Calculated properties

crystal; case; functional; total spin population on the C atoms [electrons]; total spin population on the P atoms [electrons]; total spin population on the Si atoms [electrons]
4H-silicon carbide; P_{Si}-V_{Si} associate, 4H host, -1 charge state, spin-1 center at hexagonal and quasi-cubic Si sites, symmetry close to Cs; HSE06 hybrid DFT; 1.90; 0.00; 0.10